crystal & symmetry & functional & E$_{mix}$ (ref. InGaP$_{2}$ and InGaAs$_{2}$, both Pmc21) [meV/atom] \\
\hline
In$_{2}$Ga$_{2}$As$_{3}$P & Pm, No. 6 & PBE+D3 & 1.251 \\